hexagonal Y3C2Sb (space group P63/mmc, #194) / r2SCAN / net spin moment: 0.1 μB/atom
rhombohedral CdTcF6 (space group R-3, #148) / r2SCAN / net spin moment: 0.4 μB/atom
monoclinic RbCeGaSe4 (space group P21/m, #11) / r2SCAN+rVV10 / net spin moment: 0.0 μB/atom
FeNiGe4 (space group I4/mcm) / r2SCAN / net spin moment: 0.0 μB/atom
cubic ZrSi64 (space group P-43m, #215) / r2SCAN / net spin moment: 0.0 μB/atom
rhombohedral Y3Co7Ga2 (space group R-3m, #166) / r2SCAN / net spin moment: 0.0 μB/atom
Ni7Pt5 (space group C2/m) / r2SCAN / net spin moment: 0.6 μB/atom
monoclinic Co2CrO5 (space group C2/c, #15) / r2SCAN+U / net spin moment: 0.0 μB/atom
Eu4Cl9 (space group C2/c) / r2SCAN+rVV10 / net spin moment: 2.1 μB/atom
rhombohedral TlHg2UI6 (space group R-3, #148) / r2SCAN+U / net spin moment: 0.0 μB/atom
monoclinic AgMnSnTe3 (space group P21/m, #11) / r2SCAN+rVV10 / net spin moment: 0.7 μB/atom
monoclinic MnTe3 (space group P21/c, #14) / r2SCAN+rVV10 / net spin moment: 0.0 μB/atom
monoclinic Cs2Cu2NpTe4 (space group C2/m, #12) / r2SCAN+rVV10 / net spin moment: 0.0 μB/atom
trigonal KPdIrO6 (space group P312, #149) / r2SCAN / net spin moment: 0.2 μB/atom
orthorhombic LaCrC2 (space group Amm2, #38) / r2SCAN / net spin moment: 0.0 μB/atom
tetragonal Ce2SbO2 (space group I4/mmm, #139) / r2SCAN / net spin moment: 0.3 μB/atom
RhTiRuO6 (space group P-31c) / r2SCAN / net spin moment: 0.0 μB/atom
tetragonal Pa2SbN2 (space group I4/mmm, #139) / r2SCAN / net spin moment: 0.2 μB/atom
monoclinic Fe2Ni8As (space group C2/m, #12) / r2SCAN / net spin moment: 1.0 μB/atom
monoclinic MgCr2Pd8 (space group C2/m, #12) / r2SCAN / net spin moment: 0.0 μB/atom
triclinic C28H32Br2CuN8O2 (space group P-1, #2) / r2SCAN+rVV10 / net spin moment: 0.0 μB/atom
tetragonal TiCrCo2 (space group P4/mmm, #123) / r2SCAN / net spin moment: 1.0 μB/atom
rhombohedral V2GaC (space group R-3m, #166) / r2SCAN / net spin moment: 0.0 μB/atom
LaYCo8B2 (space group P6/mmm) / r2SCAN / net spin moment: 0.7 μB/atom